Computed values

Formula & Space group & Theory & Imaginary refractive index k of the film at 248 nm & Real part of the film's complex refractive index at 248 nm \\
\hline
Th2Zn17-type Al$_{2}$Fe$_{15}$Sm$_{2}$ & - & r2SCAN, with independent particles & 2.14 & 1.42 \\
Cd$_{3}$AgSc$_{4}$ & No. 123 & r2SCAN, with independent particles & 1.75 & 2.27 \\
V$_{6}$CdCu$_{9}$Rb$_{2}$O$_{26}$ & No. 6 & r2SCAN+U with the gap of HSE06, with independent particles & 0.55 & 2.61 \\
InNi$_{2}$Y$_{4}$B$_{6}$ & No. 166 & r2SCAN, with independent particles & 1.87 & 1.84 \\
4H-SiC & - & r2SCAN with the gap of HSE06, with independent particles & 0.04 & 3.15 \\
Ti$_{6}$Ba$_{2}$O$_{13}$ & No. 12 & r2SCAN with the gap of HSE06, with independent particles & 0.42 & 2.78 \\
Sc2Pt & Pnma & r2SCAN, with independent particles & 2.23 & 2.27 \\
GaFeZnO$_{4}$ & No. 74 & r2SCAN with the gap of HSE06, with independent particles & 0.32 & 2.53 \\